DFT results

Within HSE06 hybrid DFT, the (11-20) surface of Cs2LiIrBr6 (space group P-3m1) (7.4 Å film) is found to have an electron affinity of 2.75 eV.
A two-dimensional (2D) nanosheet of Hf2SnSe6 (space group P-31m) (1 monolayer) was studied in HSE06+D3, where its electron affinity equals 5.50 eV.
the ordered CdS0.2Te0.8(11-20) surface (space group R3m) (9.0 Å thin film) was studied in DFT-LDA, where its electron affinity equals 4.21 eV.
Within OFR2, the MgV2O6(001) surface (space group C2/c) (10.8 Å thin film) is found to have an electron affinity of 5.21 eV.
Within HSEsol, a sheet of InGaTe2 (space group P3m1) (2 layers) (remark: doubtful: this k-mesh is coarse for a metal) is found to have an electron affinity of 3.90 eV.
Within HSE06 hybrid DFT, the Mg3BN3(0001) surface (space group P63/m) (4.5 Å thin film) is found to have an electron affinity of 2.49 eV.
Within WC, the MgCd2Se2Te(11-20) surface (space group P3m1) (8.7 Å thin film) is found to have an electron affinity of 3.91 eV.
the MgSiO3 post-perovskite(110) surface (space group Cmcm) (10.3 Å thin film) was studied in GGA-PBEsol, where its electron affinity equals 2.74 eV.
Within GGA-PBEsol, the BC8 Si(110) surface (7.0-Å-thick slab passivated with hydrogen) is found to have an electron affinity of 3.66 eV.
Within HSE06 hybrid DFT, the Ga6P2As3Sb(010) surface (space group Cm) (6.0 Å thin film) is found to have an electron affinity of 4.30 eV.
the In2STe2(100) surface (space group Imm2) (6.5 Å thin film) was studied in EV93, where its electron affinity equals 3.58 eV.
the Ba2ThCu2Se5(010) surface (space group C2/m) (6.3 Å thin film) was studied in r2SCAN+D3(BJ)-ATM, where its electron affinity equals 3.35 eV.
As measured, In2O3 (Ia-3) has an electron affinity of 4.5 eV. Within HISS, the (11-20) surface of corundum-type In2O3 (space group R-3c) (5.5 Å film) is found to have an electron affinity of 5.00 eV.
the K2NiO2(110) surface (space group I4/mmm) (8.3 Å thin film) was studied in GGA-PBEsol, where its electron affinity equals 3.09 eV.
Within vdW-DF-C09, the Mg2RuH6(111) surface (space group Fm-3m) (11.4 Å thin film) is found to have an electron affinity of 2.21 eV.
Within r2SCAN+rVV10, the Sr2CdO3(10-10) surface (space group P-3m1) (9.2 Å thin film) is found to have an electron affinity of 2.30 eV.
the Cu2ZrSSeTe(001) surface (space group C2/m) (7.0 Å thin film) was studied in HSE06 hybrid DFT, where its electron affinity equals 3.62 eV.
Within optB86b-vdW, a film, in (010) orientation, of Mg2BN2Br (ca. 10 Å thick, outermost boron exchanged for gallium) is found to have an electron affinity of 3.27 eV.
A two-dimensional (2D) nanosheet of YHBrI (space group P63mc) (3-layer) was studied in r2SCAN+rVV10 (remark: doubtful), where its electron affinity equals 2.56 eV.
Within GGA-PBEsol, the MgTiO3(100) surface (space group P-1) (10.0 Å thin film) is found to have an electron affinity of 2.09 eV.
Within HISS, the Cs3Ag2Cl3Br2(100) surface (space group I4/mmm) (7.7 Å thin film) is found to have an electron affinity of 2.16 eV.
the CrBr2(001) surface (space group P42/mnm) (9.4 Å thin film) was studied in r2SCAN meta-GGA, where its electron affinity equals 4.92 eV.
Within r2SCAN+SOC, the In6HgTe4(110) surface (space group P-1) (4.0 Å thin film) is found to have an electron affinity of 4.11 eV.
Within r2SCAN meta-GGA, the AgCu2PSe4(100) surface (space group I-42m) (14.3 Å thin film) is found to have an electron affinity of 4.39 eV.
Within DFT-LDA, the TlCl(001) surface (space group Fm-3m) (15.8 Å thin film) is found to have an electron affinity of 3.26 eV.
Within r2SCAN meta-GGA, the RbBS3(001) surface (space group P21/c) (8.4 Å thin film) is found to have an electron affinity of 2.35 eV.
the wurtzite-derived ZnTiN2(010) surface (9.7 Å thin film) was studied in r2SCAN+rVV10, where its electron affinity equals 2.55 eV.
Within r2SCAN+D3(BJ), a sheet of In2TeS (space group R3m) (1 layer) (remark: doubtful) is found to have an electron affinity of 4.61 eV.
the K2HSBr(010) surface (space group P21/m) (14.4 Å thin film) was studied in GGA-PBEsol, where its electron affinity equals 1.77 eV.
Within r2SCAN meta-GGA, the MgZn2Se2Te(100) surface (space group Imm2) (4.1 Å thin film) is found to have an electron affinity of 2.95 eV.
the Ra2SrPo3(10-10) surface (space group P-3m1) (4.4 Å thin film) was studied in TM, where its electron affinity equals 4.16 eV.
the InGa2BAs4(11-20) surface (space group R3m) (5.9 Å thin film) was studied in HSE06 hybrid DFT, where its electron affinity equals 4.26 eV.